Calculated properties

| Formula | Space group | Case | experiment | Method | Result |
|---|---|---|---|---|---|
| orthorhombic YAlSe₃ | Cmc2₁, No. 36 | - | - | rev-vdW-DF2 | E_f -1.4 eV/atom |
| tetragonal Rb₁₆Hg₇TiF₃₂(110) slab | P4/mmm, No. 123 | - | - | DFT (r2SCAN) | surface formation energy 0.1 J/m^2 |
| Cu2CdSnSe2S2 | C2 | interstitial Li | - | the study of a defect (r²SCAN, against HSE06's band edges) | ΔE_f of the defect at midgap under optimal growth conditions for its formation 0.64 eV; ΔE_f of the interstitial (E_F at mid-gap, μ of the pure element) -1.26 eV |
| Cu | - | - | density 8.95 g/cm³ (fcc, 293 K) | r²SCAN+D4 | ρ 9.35 g/cm3; E_hull (compound itself excluded from the hull) 0 meV/atom; N(E_F) 0.28 per eV per atom |